First-principles data

| formula | case | theory | nearest-neighbour distance from adsorbate Ru to surface Ru [Å] | shortest C-Ru distance (adsorbate C, surface Ru) [Å] | shortest H-Ru distance (adsorbate H, surface Ru) [Å] | shortest O-Ru distance (adsorbate O, surface Ru) [Å] | longest carbon-carbon bond length in the adsorbate [Å] | Ru-C bond length of the adsorbed species [Å] |
|---|---|---|---|---|---|---|---|---|
| RuO(chd) adsorbed on Ru(0001) | chd: 1,3-cyclohexadiene | rev-vdW-DF2 | 2.35 | 2.19 | 2.00 | 1.99 | 1.53 | 2.08 |